DFT results

Compound  System  Functional  Remark  Result
aqueous cleavage of the Si-N bond of Si(OSiH3)3-NHSiH3 (a cluster model of silicon oxynitride) by HO2⁻ (keeping its O-O bond)  3 further explicit waters, etchant at 1 mol/L, associative path  ωB97M-V/C-PCM//B3LYP-D4  this method missed its lab check; ωB97M-V's Si-N barriers are far below those from measured etch rates  Gibbs energy barrier at 25 °C (largest rise from the reactants or any minimum reached first) 32.6 kJ/mol; log10 of the Eyring rate per bond in s⁻¹ (25 °C, 1 mol/L of etchant) 7.1
wet-etch reaction in which aqueous F⁻ breaks the Si-H bond of a Si(SiH3)(SnH3)(OH)-H cluster modeling SiGeSn  3 further explicit waters, etchant at 1 mol/L, associative path  LC-ωPBE-D3(BJ)/SMD//B3LYP-D4  this method missed its lab check  Gibbs energy barrier at 25 °C (largest rise from the reactants or any minimum reached first) 94.9 kJ/mol; log10 of the Eyring rate per bond in s⁻¹ (25 °C, 1 mol/L of etchant) -3.8
aqueous oxidation of the Si-Si bond of SiF3-SiH2CH3 (a cluster model of carbon-doped silicon) by HO2⁻  3 further explicit waters, etchant at 1 mol/L, multistep oxidation  r2SCAN-D4/SMD//B3LYP-D4  this method missed its lab check; another path, with a much lower barrier, may be taken instead  Gibbs energy barrier at 25 °C (largest rise from the reactants or any minimum reached first) 19.1 kJ/mol; log10 of the Eyring rate per bond in s⁻¹ (25 °C, 1 mol/L of etchant) 9.4
neutral Si–N hydrolysis of Si(NH2)2(OH)-NH2 (Si3N4 cluster model) in water  3 further explicit waters, in pure water, a second alternative to the lowest path found, associative path  r2SCAN-D4/SMD//B3LYP-D4  this method missed its lab check; ωB97M-V's Si-N barriers are far below those from measured etch rates  Gibbs energy barrier at 25 °C (largest rise from the reactants or any minimum reached first) 48.8 kJ/mol
aqueous oxidation of the Si-Si bond of SiF3-SiH2CH3 (a cluster model of carbon-doped silicon) by peracetic acid  3 further explicit waters, etchant at 1 mol/L, multistep oxidation  PBE0-D3(BJ)/SMD//B3LYP-D4  this method missed its lab check  Gibbs energy barrier at 25 °C (largest rise from the reactants or any minimum reached first) 44.2 kJ/mol; log10 of the Eyring rate per bond in s⁻¹ (25 °C, 1 mol/L of etchant) 5.0
aqueous cleavage of the Ti-N bond of Ti(NH2)3-NHTi(NH2)3 (a cluster model of a nitrogen-rich nitride of Ti) by HF with H3O⁺  3 further explicit waters, etchant at 1 mol/L, its parts already together, a path on which the metal first binds the new group  LC-ωPBE-D3(BJ)/SMD//B3LYP-D4  this method missed its lab check; the metal has fewer neighbors than in many solids, so may react far more easily than its film; the metal may hold too few waters; ωB97M-V's barriers on metals are below measured ones; forms with a further bridge, which can be much lower, were left out  Gibbs energy barrier at 25 °C (largest rise from the reactants or any minimum reached first) 51.8 kJ/mol; log10 of the Eyring rate per bond in s⁻¹ (25 °C, 1 mol/L of preassociated etchant) 3.7
the aqueous cleavage of the Si-Si bond of Si(SiH3)F2-SiH3 (a cluster model of silicon) by OH⁻  1 further explicit water, etchant at 1 mol/L, associative path  r2SCAN-D4/SMD//B3LYP-D4  this method missed its lab check; with so few waters the barrier may be far off  Gibbs energy barrier at 25 °C (largest rise from the reactants or any minimum reached first) 40.3 kJ/mol; log10 of the Eyring rate per bond in s⁻¹ (25 °C, 1 mol/L of etchant) 5.7
the aqueous cleavage of the Si-O bond of Si(OSiH3)2(OH)-OH (a cluster model of SiO2) by HO2⁻ (keeping its O-O bond)  3 further explicit waters, etchant at 1 mol/L, an alternative to the lowest path found, associative path  ωB97M-V/SMD//B3LYP-D4  this method missed its lab check  Gibbs energy barrier at 25 °C (largest rise from the reactants or any minimum reached first) 71.7 kJ/mol
aqueous reaction of water with the SiGe model cluster Si(OH)3-Ge(GeH3)3 that breaks the Si–Ge bond  3 further explicit waters, in pure water, an alternative to the lowest path found, associative path  ωB97M-V/C-PCM//B3LYP-D4  this method missed its lab check; ωB97M-V's barriers for Ge and SiGe are far above those from measured etch rates  Gibbs energy barrier at 25 °C (largest rise from the reactants or any minimum reached first) 66.5 kJ/mol
wet chemical oxidation of the Si-Si bond in silicon (cluster model SiH(SiH3)F-SiH3) by aqueous ClO⁻  3 further explicit waters, etchant at 1 mol/L, multistep oxidation  PBE0-D3(BJ)/SMD//B3LYP-D4  this method missed its lab check; only the oxidant's O transfer was searched, and its Cl transfer may be much faster  Gibbs energy barrier at 25 °C (largest rise from the reactants or any minimum reached first) 37.4 kJ/mol; log10 of the Eyring rate per bond in s⁻¹ (25 °C, 1 mol/L of etchant) 6.2
Si–O bond scission in SiF3-OSiH3, a molecular model of SiO2, via acidic hydrolysis with H3O⁺ in water  1 further explicit water, etchant at 1 mol/L, associative path  ωB97M-V/C-PCM//B3LYP-D4  this method missed its lab check; with so few waters the barrier may be far off  Gibbs energy barrier at 25 °C (largest rise from the reactants or any minimum reached first) 107.7 kJ/mol; log10 of the Eyring rate per bond in s⁻¹ (25 °C, 1 mol/L of etchant) -6.1
the aqueous cleavage of the Si-O bond of SiH3-OH by water  3 further explicit waters, in pure water, associative path  PBE0-D3(BJ)/SMD//B3LYP-D4  this method missed its lab check  Gibbs energy barrier at 25 °C (largest rise from the reactants or any minimum reached first) 85.6 kJ/mol; log10 of the Eyring rate per bond in s⁻¹ (25 °C, in pure water) -2.2
Si(SiH3)(OH)2-H + ClO⁻ reaction (aqueous Si-H oxidation, cluster model of Si)  3 further explicit waters, etchant at 1 mol/L, multistep oxidation  PBE0-D3(BJ)/SMD//B3LYP-D4  this method missed its lab check; only the oxidant's O transfer was searched, and its Cl transfer may be much faster  Gibbs energy barrier at 25 °C (largest rise from the reactants or any minimum reached first) 53.7 kJ/mol; log10 of the Eyring rate per bond in s⁻¹ (25 °C, 1 mol/L of etchant) 3.4
Ge–O scission by OH⁻(aq) in the Ge(OH)F2-OSiH3 cluster representing the oxide of SiGe  3 further explicit waters, etchant at 1 mol/L, an alternative to the lowest path found, associative path  ωB97M-V/C-PCM//B3LYP-D4  this method missed its lab check  Gibbs energy barrier at 25 °C (largest rise from the reactants or any minimum reached first) 57.6 kJ/mol
acid hydrolysis of the Si–N bond of SiF2-NH in the SiF2NH(SiH2NH)3 ring (silicon nitride cluster model) with H3O⁺ in aqueous solution  3 further explicit waters, etchant at 1 mol/L, an alternative to the lowest path found, associative path  ωB97M-V/C-PCM//B3LYP-D4  this method missed its lab check; a structure keeps a stray imaginary mode; ωB97M-V's Si-N barriers are far below those from measured etch rates  Gibbs energy barrier at 25 °C (largest rise from the reactants or any minimum reached first) 55.5 kJ/mol
Si–Br bond scission by OH⁻(aq) in the Si(SiH3)3–Br cluster representing a halogen-etched Si surface  no further explicit waters, etchant at 1 mol/L, direct path with no adduct  ωB97M-V/SMD//B3LYP-D4  this method missed its lab check; rough, as its top isn't a saddle; with so few waters the barrier may be far off  Gibbs energy barrier at 25 °C (largest rise from the reactants or any minimum reached first) 19.0 kJ/mol; log10 of the Eyring rate per bond in s⁻¹ (25 °C, 1 mol/L of etchant) 9.5; log10 of the second-order Eyring rate constant per bond in L mol⁻¹ s⁻¹ (25 °C, dilute limit) 9.5
the aqueous cleavage of the Si-N bond of SiF3-N(CH3)SiH3 (a cluster model of SiCN) by water  3 further explicit waters, in pure water, an alternative to the lowest path found, associative path  PBE0-D3(BJ)/SMD//B3LYP-D4  this method missed its lab check; rough, as a constrained structure stands in for a saddle; the vibrations don't confirm a saddle; a structure keeps a stray imaginary mode; ωB97M-V's Si-N barriers are far below those from measured etch rates  Gibbs energy barrier at 25 °C (largest rise from the reactants or any minimum reached first) 46.0 kJ/mol
the aqueous cleavage of the Hf-O bond of Hf(OH)3-OHf(OH)3 (a cluster model of HfO2) by HF2⁻  no further explicit waters, etchant at 1 mol/L, a path on which the metal first binds the new group  ωB97M-V/SMD//B3LYP-D4  this method missed its lab check; a lower path may exist; the metal has fewer neighbors than in many solids, so may react far more easily than its film; the metal may hold too few waters; with so few waters the barrier may be far off; ωB97M-V's barriers on metals are below measured ones; forms with a further bridge, which can be much lower, were left out  Gibbs energy barrier at 25 °C (largest rise from the reactants or any minimum reached first) 58.3 kJ/mol; log10 of the Eyring rate per bond in s⁻¹ (25 °C, 1 mol/L of etchant) 2.6
Si-Si bond oxidation of SiH3-SiH3 (silicon cluster model) by H2O2 in aqueous solution  4 further explicit waters, etchant at 1 mol/L, an alternative to the lowest path found, multistep oxidation  ωB97M-V/C-PCM//B3LYP-D4  this method missed its lab check  Gibbs energy barrier at 25 °C (largest rise from the reactants or any minimum reached first) 134.6 kJ/mol
the aqueous cleavage of the B-N bond of B(NH2)2-NHB(NH2)2 (a cluster model of boron nitride) by HF2⁻  3 further explicit waters, etchant at 1 mol/L, associative path  PBE0-D3(BJ)/SMD//B3LYP-D4  this method missed its lab check  Gibbs energy barrier at 25 °C (largest rise from the reactants or any minimum reached first) 64.3 kJ/mol; log10 of the Eyring rate per bond in s⁻¹ (25 °C, 1 mol/L of etchant) 1.5
wet chemical oxidation of the Si-Si bond in silicon (cluster model SiF3-SiH2OH) by aqueous HO2⁻  3 further explicit waters, etchant at 1 mol/L, an alternative to the lowest path found, multistep oxidation  LC-ωPBE-D3(BJ)/SMD//B3LYP-D4  this method missed its lab check  Gibbs energy barrier at 25 °C (largest rise from the reactants or any minimum reached first) 66.6 kJ/mol
aqueous cleavage of the Si-N bond of Si(SiH3)3-NHSiH3 (a cluster model of silicon-rich nitride) by water  3 further explicit waters, in pure water, an alternative to the lowest path found, direct path with no adduct  ωB97M-V/SMD//B3LYP-D4  this method missed its lab check; ωB97M-V's Si-N barriers are far below those from measured etch rates  Gibbs energy barrier at 25 °C (largest rise from the reactants or any minimum reached first) 103.8 kJ/mol
aqueous cleavage of the Si-O bond of Si(OPO(OH)2)(OSiH3)2-OSiH3 (a cluster model of SiO2) by H3PO4  3 further explicit waters, etchant at 1 mol/L, associative path  ωB97M-V/SMD//B3LYP-D4  this method missed its lab check  Gibbs energy barrier at 25 °C (largest rise from the reactants or any minimum reached first) 44.9 kJ/mol; log10 of the Eyring rate per bond in s⁻¹ (25 °C, 1 mol/L of etchant) 4.9
O-O-bond-conserving cleavage of the Si-N bond of Si(NH2)F2-NHSiH3 by anionic HO2⁻ in water (cluster model of silicon nitride)  3 further explicit waters, etchant at 1 mol/L, an alternative to the lowest path found, associative path  r2SCAN-D4/SMD//B3LYP-D4  this method missed its lab check; ωB97M-V's Si-N barriers are far below those from measured etch rates  Gibbs energy barrier at 25 °C (largest rise from the reactants or any minimum reached first) 40.6 kJ/mol
the aqueous oxidation of the Ge-H bond of GeH2(SiH3)-H (a cluster model of SiGe) by peracetic acid with HF  3 further explicit waters, etchant at 1 mol/L, its parts already together, one-step oxidation  LC-ωPBE-D3(BJ)/SMD//B3LYP-D4  this method missed its lab check; B3LYP-D4 and ωB97M-V disagree, so the saddle may be misplaced; ωB97M-V's barriers for Ge and SiGe are far above those from measured etch rates  Gibbs energy barrier at 25 °C (largest rise from the reactants or any minimum reached first) 148.2 kJ/mol; log10 of the Eyring rate per bond in s⁻¹ (25 °C, 1 mol/L of preassociated etchant) -13.2
Sn(OH)3-OIn(OH)2(H2O) cluster (model of an In-, Ga-, Zn- or Sn-based oxide such as IGZO or ITO) undergoing Sn-O bond cleavage by H3PO4 in aqueous solution  3 further explicit waters, etchant at 1 mol/L, an alternative to the lowest path found, a path on which the metal first binds the new group  ωB97M-V/SMD//B3LYP-D4  this method missed its lab check; the metal has fewer neighbors than in many solids, so may react far more easily than its film; the metal may hold too few waters; ωB97M-V's barriers on metals are below measured ones; forms with a further bridge, which can be much lower, were left out  Gibbs energy barrier at 25 °C (largest rise from the reactants or any minimum reached first) 62.9 kJ/mol
Si–O bond scission in Si(OSiH3)(OH)2-OSiH3, a molecular model of SiO2, via acidic hydrolysis with H3O⁺ in water  6 further explicit waters, etchant at 1 mol/L, an alternative to the lowest path found, associative path  ωB97M-V/SMD//B3LYP-D4  this method missed its lab check; probably too high, as the hydronium must stay beside the bond  Gibbs energy barrier at 25 °C (largest rise from the reactants or any minimum reached first) 81.6 kJ/mol
the aqueous cleavage of the Si-Si bond of SiH2F-SiH3 (a cluster model of silicon) by OH⁻  3 further explicit waters, etchant at 1 mol/L, associative path  LC-ωPBE-D3(BJ)/SMD//B3LYP-D4  this method missed its lab check; rough, as its top isn't a saddle  Gibbs energy barrier at 25 °C (largest rise from the reactants or any minimum reached first) 32.8 kJ/mol; log10 of the Eyring rate per bond in s⁻¹ (25 °C, 1 mol/L of etchant) 7.1
Si-H bond oxidation by H2SO5 in aqueous solution (Si cluster model Si(SiH3)2(OH)-H)  3 further explicit waters, etchant at 1 mol/L, its parts already together, multistep oxidation  r2SCAN-D4/SMD//B3LYP-D4  this method missed its lab check  Gibbs energy barrier at 25 °C (largest rise from the reactants or any minimum reached first) 76.1 kJ/mol; log10 of the Eyring rate per bond in s⁻¹ (25 °C, 1 mol/L of preassociated etchant) -0.5
breaking of the Si-N bond of Si(SiH3)3-NHSiH3 by HF in water (silicon-rich nitride cluster model)  3 further explicit waters, etchant at 1 mol/L, associative path  r2SCAN-D4/SMD//B3LYP-D4  this method missed its lab check; ωB97M-V's Si-N barriers are far below those from measured etch rates  Gibbs energy barrier at 25 °C (largest rise from the reactants or any minimum reached first) 60.7 kJ/mol; log10 of the Eyring rate per bond in s⁻¹ (25 °C, 1 mol/L of etchant) 2.2
aqueous reaction of water with the SiO2 model cluster Si(OH)2F-OSiH3 that breaks the Si–O bond  no further explicit waters, etchant at 1 mol/L, associative path  r2SCAN-D4/SMD//B3LYP-D4  this method missed its lab check  Gibbs energy barrier at 25 °C (largest rise from the reactants or any minimum reached first) 116.4 kJ/mol; log10 of the Eyring rate per bond in s⁻¹ (25 °C, in pure water) -7.6
breaking of the Si-O bond in a cluster model of SiO2, Si(OSiH3)(OH)F-OSiH3, on reaction with H2PO4⁻ in the aqueous phase  3 further explicit waters, etchant at 1 mol/L, associative path  LC-ωPBE-D3(BJ)/SMD//B3LYP-D4  this method missed its lab check  Gibbs energy barrier at 25 °C (largest rise from the reactants or any minimum reached first) 35.5 kJ/mol; log10 of the Eyring rate per bond in s⁻¹ (25 °C, 1 mol/L of etchant) 6.6